Computed values

Formula & Symmetry & Case & Functional & Remark & Result & experiment \\
\hline
Sb2Te5 & - & sheet & DFT-PBEsol & - & lattice constant a 4.103 Å; lattice constant b 19.28 Å; height between the outermost atoms 4.260 Å & - \\
Sc2IrPt & P4/mmm & - & DFT-r2SCAN & - & lattice constant a 3.234 Å; lattice constant c 6.550 Å; density 11.56 g/cm³; mean distance to the nearest neighbour 2.809 Å; shortest distance between two atoms 2.804 Å & - \\
orthorhombic lanthanum cobalt lead silicide (LaCoPb$_2$Si) & Fmm2 & - & DFT-r2SCAN & - & lattice constant a 6.600 Å; lattice constant b 6.602 Å; lattice constant c 10.55 Å; density 9.252 g/cm³; mean distance to the nearest neighbour 2.562 Å; mean distance from Pb to its 2 nearest neighbours 2.601 Å & - \\
hexagonal WO$_3$ & P6/mmm & Pt-for-W substitution, 16.7% Pt-doped & DFT-r2SCAN & - & lattice constant a 7.381 Å; lattice constant c 3.794 Å; mean distance from the doped site to its 6 nearest neighbours 1.915 Å; change in volume per atom -0.177 % & - \\
2H-YCuO$_2$ & - & As-for-O substitution, 1/16 substitution & DFT-r2SCAN & - & lattice constant a 3.542 Å; lattice constant c 11.37 Å; mean distance from the doped site to its nearest neighbour 2.253 Å; change in volume per atom 0.547 % & - \\
Cu$_{2}$P$_{2}$Pr & P4/nmm, #129 & - & DFT-PBEsol & - & lattice constant a 4.103 Å; lattice constant c 9.265 Å; density 7.025 g/cm³; mean distance to the nearest neighbour 2.466 Å; mean distance from Pr to its 18 nearest neighbours 3.149 Å & - \\
A15 Cr$_3$Rh & - & Be-for-Cr substitution, 1/24 substitution & DFT-r2SCAN & doubtful & lattice constant a 4.745 Å; mean distance from the doped site to its 14 nearest neighbours 2.741 Å; change in volume per atom 10.18 % & - \\
orthorhombic GaBNP & Pmc2$_1$ & Si-for-B substitution, 1/8 substitution & DFT-r2SCAN & - & lattice constant a 3.273 Å; lattice constant b 5.812 Å; lattice constant c 5.123 Å; mean distance from the doped site to its 2 nearest neighbours 1.776 Å; change in volume per atom 3.149 % & - \\
tetragonal thorium cobalt silicide (ThCo$_9$Si$_2$) & I4$_1$/amd & - & DFT-r2SCAN & - & lattice constant a 9.630 Å; lattice constant c 6.391 Å & - \\
Cr3Si-type Mo$_3$Al & - & Nb-for-Al substitution, 1/8 substitution & DFT-r2SCAN & - & lattice constant a 4.970 Å; mean distance from the doped site to its 12 nearest neighbours 2.809 Å; change in volume per atom 1.150 % & - \\
orthorhombic intermetallic Mn$_3$PtNi$_4$ & Cmmm & Fe-for-Pt substitution, 1/4 substitution & DFT-r2SCAN & - & lattice constant a 5.512 Å; lattice constant b 11.00 Å; lattice constant c 3.261 Å; mean distance from the doped site to its 12 nearest neighbours 2.571 Å; change in volume per atom -0.560 % & - \\
monoclinic lead tin telluride (PbSn$_5$Te$_6$) & C2/m & I-for-Te substitution (site 1 of 2), 1/18 substitution & DFT-r2SCAN & doubtful: the cells may differ in a second way, such as a distortion that only some of them made, so their differences needn't come from the stated change & lattice constant a 7.771 Å; lattice constant b 13.62 Å; lattice constant c 8.190 Å; mean distance from the doped site to its 6 nearest neighbours 3.412 Å; change in volume per atom 3.359 % & - \\
gallium phosphide (GaP) & - & - & DFT-r2SCAN & - & lattice constant a 5.452 Å & a = 5.45 Å (zincblende, table headed low temperature) \\
tetragonal magnesium silver tin selenide (MgAg$_2$SnSe$_4$) & I$\bar{4}$2m & Cd-for-Ag substitution, 1/10 substitution & DFT-r2SCAN & - & lattice constant a 5.976 Å; lattice constant c 12.41 Å; mean distance from the doped site to its 4 nearest neighbours 2.662 Å; change in volume per atom 1.017 % & - \\
orthorhombic barium gold gallium germanide (Ba$_2$Au$_3$Ga$_4$Ge) & C222 & Si-for-Ga substitution (site 2 of 3), 1/12 substitution & DFT-r2SCAN & - & lattice constant a 6.502 Å; lattice constant b 6.545 Å; lattice constant c 10.63 Å; mean distance from the doped site to its 4 nearest neighbours 2.574 Å; change in volume per atom -0.569 % & - \\
rhombohedral cadmium mercury zinc telluride (Cd$_2$HgZnTe$_4$) & R3m & Ga-for-Hg substitution, 1/4 substitution & DFT-r2SCAN & - & lattice constant a 4.565 Å; lattice constant c 44.63 Å; mean distance from the doped site to its 4 nearest neighbours 2.718 Å; change in volume per atom -0.089 % & - \\